DFT results

Within r2SCAN, Cu2HgGeTe2S2 [Fmm2, orthorhombic] is found to have an E_form of -0.22 eV per atom.

Th3NpO4Se4 [I4mm] was studied in PBEsol, where its E_form equals -2.75 eV per atom.

Within r2SCAN, Cd4AsSe2I [I-42m, tetragonal] is found to have an E_form of -0.59 eV per atom.

Within r2SCAN, AgSnBi [I4mm, tetragonal] is found to have an E_form of 0.18 eV per atom.

Within r2SCAN, Cr3Si4 [I4/mmm, tetragonal] is found to have an E_form of -0.19 eV per atom.

Within optB86b-vdW, PtZn3 [Pmmn, orthorhombic] (remark: doubtful: it includes the strain energy of another functional's geometry) is found to have an E_form of -0.36 eV per atom.

Within PBEsol, ScBi3S6 [P2_1/m, monoclinic] is found to have an E_form of -0.74 eV per atom.

Ti4Ni5Ag3Al4 [P-43m] was studied in HSE06, where its E_form equals -0.36 eV per atom.

Ta2Nb4VN7 [P-6m2, hexagonal] was studied in PBEsol, where its E_form equals -1.31 eV per atom.

Ag3Cu2 [P4/mmm] was studied in PET-OMat-S (machine-learned potential), where its E_form equals 0.05 eV per atom.

PbMgAsO4F [C2/c, monoclinic] was studied in SCAN+rVV10 (remark: doubtful: it includes the strain energy of another functional's geometry), where its E_form equals -2.18 eV per atom.

ScAuIn [P6_3/mmc, hexagonal] was studied in PBEsol, where its E_form equals -0.67 eV per atom.

BaIrO3 [P63mc] was studied in PBEsol, where its E_form equals -1.68 eV per atom.

Y5HfN6 [C2/m] was studied in r²SCAN+D3(BJ)-ATM, where its E_form equals -2.05 eV per atom.

Ga2AlBAs4 [R3m, rhombohedral] was studied in r²SCAN+D4, where its E_form equals -0.25 eV per atom.

Y3Al3In2N8 [P2/m, monoclinic] was studied in MACE-MPA-0 (machine-learned potential), where its E_form equals -0.87 eV per atom.

Within MACE-MPA-0+D3(BJ) (machine-learned potential), Zr4O4Te3S [I4mm, tetragonal] (remark: doubtful: it relaxed to a cell whose proportions differ from the given one's by over 8%) is found to have an E_form of -2.33 eV per atom.

Within PBEsol, Co7PdNi2 [P3m1, trigonal] is found to have an E_form of 0.05 eV per atom.

Zr4AuAg [P4/mmm] was studied in MS-B86bl (remark: doubtful: it includes the strain energy of another functional's geometry), where its E_form equals -0.32 eV per atom.

Within PET-OMAD-S (machine-learned potential), PtPd4Cu4 [I4/mmm, tetragonal] is found to have an E_form of -0.08 eV per atom.

Within PET-MAD-S 1.6 (machine-learned potential), Mg4Au6InHg [P2/m, monoclinic] is found to have an E_form of -0.44 eV per atom.

Within r2SCAN, LaYNb2O8 [I-4, tetragonal] is found to have an E_form of -3.49 eV per atom.

Within r2SCAN, SbPS4 [C222_1, orthorhombic] is found to have an E_form of -0.26 eV per atom.

MgHg2Te3 [Cmc2_1, orthorhombic] was studied in HSE06, where its E_form equals -0.52 eV per atom.